Simulation summary

We ran TASK on r²SCAN geometries on α-Ga2O3 (R-3c) doped with Ti on 3.12% of the Ga sites (1.3×10²¹ cm⁻³) (periodic array of neutral dopants, undoped r2SCAN lattice, site symmetry 1, no SOC) (remark: not checked against measurements; another form is close in energy, and other methods may prefer it) and found that its mean position of the second-lowest minority-spin-channel Ti-d state in the conduction band with respect to the valence-band top is 7.16 eV, its E_min − E_VBM of the second-lowest minority-spin Ti d level in the conduction band is 7.09 eV, its upper limit of the second-lowest minority-spin titanium d level inside the conduction band, above the VBM is 7.20 eV, its filling of the second-lowest minority-channel Ti d resonance in the conduction band is 0.0 % and its Ti projection of the second-lowest Ti d level in the minority-spin conduction band is 76 %. When the B-F pair (B_Si–F_i) in 4H-silicon carbide (P6_3mc, hexagonal) (4H, quasi-cubic Si site, q = -1, S = 1/2, approx. C1 symmetry) is calculated with r²SCAN on HSE06 geometries (remark: this charge is never the stable one), the summed spin population Σρ(B) is 0.01 electrons, the summed spin population Σρ(C) is 0.76 electrons, the summed spin population Σρ(F) is 0.08 electrons and the summed spin population Σρ(Si) is 0.15 electrons. We ran r²SCAN ΔSCF on r²SCAN+rVV10 geometries on a C atom (bonded to 3 H and C; one of 2 alike) of intact adsorbed acetone on bare Co(0001) (coverage 1.19 per nm²) and found that its C 1s binding energy (referenced to the Fermi level, calibrated to one measured line) is 284.48 eV. We ran harmonic transition-state theory on r²SCAN+rVV10//rev-vdW-DF2 on Mo(CH2CHCH2)4* → Mo(CH2CHCH2)3(CH2CHCH)* + H* on Mo(110) precovered with 2.9 CH2CHCH2/nm² (periodic surface cell of 1.75 square nanometres) (remark: the same calculation in rev-vdW-DF2 missed its lab check on clean surfaces' barriers; the layer rearranges into a higher form than its reference, and a lower one may exist; the search may have missed a lower arrangement of the layer; a lower path may have been missed; may be too fast, as any rise to the separated fragments isn't counted) and found that its decadic logarithm of the forward rate coefficient in s⁻¹ at 200 °C is 6.9, its decadic logarithm of the forward rate coefficient in s⁻¹ at 300 °C is 8.1 and its decadic logarithm of the forward rate coefficient in s⁻¹ at 400 °C is 8.9. We ran r²SCAN+rVV10//rev-vdW-DF2 on HCHO* → CH2* + O* on Ru(0001) precovered with 2.0 CH2CHCHCH2/nm² (periodic surface cell of 1.02 square nanometres) (remark: the same calculation in rev-vdW-DF2 missed its lab check on clean surfaces' barriers) and found that its transition-state energy relative to the adsorbed reactant is 1.02 eV, its reverse reaction barrier with respect to separately adsorbed products is 2.01 eV and its transition-state destabilization relative to the clean surface, both energies referenced to the gas (positive = less stable) is 0.03 eV. When a Ga atom (bonded to 4 O; 3.60 Å from the defect) at an O vacancy holding two H (charge +2; as one H on metal and a hydroxyl; the missing O was bonded to 3 Ga; nearest metals Ga at 1.9 Å, Ga at 2.0 Å, Ga at 2.1 Å, Zn at 3.0 Å and Ga at 3.1 Å) in gallium zinc oxide (amorphous, 5 Ga per 1 Zn) is calculated with LAK on r²SCAN geometries (remark: such values missed their lab check; a learned potential made the glass), the ⁷¹Ga quadrupole coupling constant (C_Q) is 14.6 MHz. When the gas-phase abstraction Cu(dmap)2 + OH → Cu(CH3N(CH2)CH2CH(CH3)O)(dmap) + H2O (dmap: 1-dimethylamino-2-propoxide) is calculated with ωB97M-V//ωB97X-D3(BJ) (remark: spin-contaminated), the κ_Eckart (highest TS, 100 °C) is 1, the κ_Eckart (highest TS, 200 °C) is 1, the κ_Eckart (highest TS, 300 °C) is 1 and the κ_Eckart (highest TS, 400 °C) is 1. When nitrogen vacancy (V_N) in the vicinity of the Al2SiO5/GaN(0001) interface (6.2 Å into the GaN from interface 2, the N face, (000-1), of GaN against Al2SiO5, at a site bonded to 4 Ga, Fermi level at the VBM of GaN, against N2 molecules) is calculated with HSE (remark: one site in one model; not checked against measurements), the defect formation energy in charge state +3 is 0.28 eV, the defect formation energy in charge state +2 is 0.77 eV, the defect formation energy in charge state +1 is 1.12 eV, the defect formation energy in charge state 0 is 4.10 eV and the defect formation energy in charge state -1 is 7.16 eV. We ran r²SCAN on Zn2SnO4 (P4122) with a 3.12% W fraction on the Zn sublattice (7.7×10²⁰ cm⁻³) (neutral dopants periodically arranged on sites of symmetry 2 with 6-fold oxygen coordination, undoped lattice constants from r2SCAN, SOC omitted) (remark: not checked against measurements) and found that its scattering potential of the dopant for conduction electrons (product of cell volume and r.m.s. matrix element, wave vector change 0.63 Å⁻¹, 1.11 eV from the band edge) is 18 eV Å³. When La on Al's site in α-Al2O3 (R-3c) (in its lowest form at each charge) is calculated with DD-r²SCAN (remark: the supercell may bias an open shell's anisotropy; not checked against measurements), the biaxial strain coefficient of the formation energy ((001) plane, tensile strain positive) in charge state +2, Fermi energy at the valence-band maximum is -438 meV/%, the strain sensitivity of the defect formation energy under [100] uniaxial tensile stress, signed minimum over orientations (q = +2, Fermi level at VBM) is -184 meV/% and the upper limit over orientations of the formation energy vs. tensile strain slope, uniaxial stress along [100], charge +2, Fermi energy at the valence band edge is -117 meV/%. When an In atom (bonded to 5 O; 3.60 Å from the defect) at an O vacancy holding one H (charge +1; as H on metal; the missing O was bonded to 1 Ga and 3 Zn; nearest metals Zn at 2.0 Å, Zn at 2.2 Å, Ga at 2.3 Å, Zn at 2.7 Å and Zn at 3.3 Å) in amorphous phase of In-Ga-Zn-O with 2:1:2 cation stoichiometry is calculated with r²SCAN (remark: not checked against measurements; a learned potential made the glass; without the cell's charged background, about 0.2 eV higher per unit of positive charge; with the core hole its sign may differ), the initial-state In 1s core-level shift (CLS) from the mean In binding energy in the defect-free film is 0.21 eV and the initial-state ΔBE(In 1s) vs. the same atom without the defect is 0.10 eV. We ran rev-vdW-DF2 on the reaction Si3H8* → SiH3SiH2SiH2* + H* on Ni/Si-terminated NiSi(111) precovered with 1.9 Me-amd per nm² (1.54 nm² cell, Me-amd: N,N'-dimethylacetamidinate) (remark: the layer rearranges into a higher form than its reference, and a lower one may exist; the search may have missed a lower arrangement of the layer; the saddle is mainly another motion than the bond's breaking; a reactant or product has no intact minimum) and found that its Si-H separation at the saddle point for the dissociating bond is 1.53 Å, its ν‡ (magnitude of the imaginary frequency, fixed slab) is 41 cm-1, its net Bader charge of the adsorbate at the transition state is -0.13 e and its change in forward activation energy on including zero-point energy is -0.01 eV. We ran RPBE//r²SCAN+rVV10 on the etch reaction 1/2 Y2O3(s) + 3 Hdmae(g) → Y(dmae)3(g) + 1.5 H2O(g) (dmae = 2-dimethylaminoethoxide) of bulk Y2O3 (Ia-3) (remark: only r2SCAN+rVV10 has a lab check's verdict) and found that its overall reaction energy, normalized per atom removed is 1.17 eV. We ran HSE on interstitial O near the Al2O3/In0.5Ga0.5As(001) interface, the In0.5Ga0.5As being As-terminated (0.0 Å into the amorphous Al2O3 from interface 1, the upper As-terminated (001) face of In0.5Ga0.5As against Al2O3, bonded to 2 Al + 1 Ga at charge 0, bonded to 2 Al at charge -2) (remark: one site in one model; shallow levels aren't counted; the defect moves or rebonds away from this site) and found that its charge state stable throughout the band gap of In0.5Ga0.5As is 0.00 e. We ran optB88-vdW//rev-vdW-DF2 on O2 adsorbed on Ir(111) precovered with 2.5 Me-amd per nm² (1.61 nm² cell, Me-amd: N,N'-dimethylacetamidinate) (remark: the same calculation in rev-vdW-DF2 missed its lab check on clean surfaces; an adsorbed state may be short-lived) and found that its surface binding energy of the adsorbate, Eb (negative if bound) is -1.97 eV. When the Sn-O pair (Sn_In–O_i) in bixbyite indium oxide (charge 0, spin 1/2, on the In site with 6 O at a mean 2.19 Å, about C1 symmetry, nucleus: O with 4 In at 2.08 to 2.25 Å, 2.52 Å from the atom with the most spin) is calculated with r²SCAN on HSE06 geometries (remark: this charge is never the stable one; in a test radical the isotropic part was over 25% off the all-electron value), the Fermi contact hyperfine coupling a_iso of ¹⁷O is -7.74 MHz and the axial component of the ¹⁷O hyperfine tensor, (A∥ − A_iso)/2 is -5.63 MHz. We ran r²SCAN+rVV10 on an N atom (in a molecule with no bond to the surface; bonded to N and C; accepting an H bond from O) of intact adsorbed benzotriazole on (OH + H)/Si(100)-(2×1) (one pair per dimer, all OH on one side of the row) (surface coverage 0.85 nm⁻²) (remark: the surface is metastable, as it has a lower form) and found that its d_N-N is 1.30 Å, its N–C bond length is 1.37 Å, its H···A hydrogen-bond length (accepted from O) is 1.82 Å and its z − z(top heavy atom of the adsorbate-free surface) is 1.9 Å. We ran harmonic transition-state theory on optB88-vdW//rev-vdW-DF2 on the reaction SiF4* → SiF3* + F* on Si-terminated TaSi2(10-12) precovered with 3.9 Cl per nm² (1.53 nm² cell) (remark: the same calculation in rev-vdW-DF2 missed its lab check on clean surfaces' barriers) and found that its decadic logarithm of the forward rate coefficient in s⁻¹ at 200 °C is 6.0, its decadic logarithm of the forward rate coefficient in s⁻¹ at 300 °C is 7.0, its decadic logarithm of the forward rate coefficient in s⁻¹ at 400 °C is 7.7, its log10 of the reverse rate constant in s⁻¹ at 300 °C, per site at unit coverages is 4.4 and its log10 of the unblocked reaction probability per gas-surface encounter at 300 °C (no blocking by the layer) is -4.9. We ran GGA-PBEsol on the band of the symmetric Hf-N stretch of N bonded to two C and Hf (mixed with the rock of CH3 bonded to N; symmetric N-C stretch of CH3 bonded to N; one mode per cell) at the reacting site after the step Hf(NMe2)4 → Hf(NMe2)3* + NMe2* on clean p(2×2)-reconstructed Ge(100) surface with asymmetric dimers (slab model with a cell area of 1.3 nm²) (remark: not checked against measurements; another conformer than in r2SCAN+rVV10; the product may have lower forms) and found that its out-of-plane IR intensity per cell is 11 km/mol. When the reaction O-Co(MeCp)* + H2O → O-Co(OH)* + MeCpH (co-reactant's ligand exchange; following O-H* + Co(MeCp)2 → O-Co(MeCp)* + MeCpH; the grafted Co is bonded to one O and one OH of the surface) on α-cristobalite SiO2(101) with 4.9 single silanols per nm² (1.63 nm² cell) is calculated with r²SCAN+rVV10 (remark: the reference surface relaxed to a lower form), the bond distance of the new Co-O bond in the product state is 1.81 Å and the bond distance of the new H-O bond in the product state is 0.97 Å. When gaseous P(NHMe)3⁺ (doublet, cation of: tris(methylamino)phosphine) is calculated with ωB97X-D3(BJ), the center-to-ligand P-N separation is 1.637 Å, the minimum N-P-N angle is 108 deg and the largest nitrogen–phosphorus–nitrogen bond angle is 110 deg. We ran PW6B95-D3(BJ)//ωB97X-D3(BJ) on the gas-phase reaction HfCp2Cl2 + SiH(OSiH3)3 → HfHCpCl2 + Si(OSiH3)3(cyclo[CHCHCHCHCH]) (second reactant: a molecular model of a hydride; surface modeled: silica) (remark: not checked against measurements) and found that its ΔrH(298 K) is 152.3 kJ/mol. When diffusion of interstitial He in ditantalum nitride (P-31m, trigonal) (He surrounded by 4 Ta and 3 N at the rate-determining saddle point for three-dimensional diffusion) is calculated with r²SCAN, the q_Bader(He) is -0.15 e and the He Bader volume is 3.7 Å^3. When antipolar orthorhombic (Pbca) ZrO2 with N on 1.56% of the anion sites and F on 1.56% of the anion sites (unstrained Zr32O62NF supercell) is calculated with GGA-PBEsol (remark: not checked against measurements), the shortest axis of the pseudocubic unit cell is 5.028 Å, the median of the three pseudocubic lattice parameters is 5.080 Å and the longest pseudocubic lattice parameter is 5.248 Å.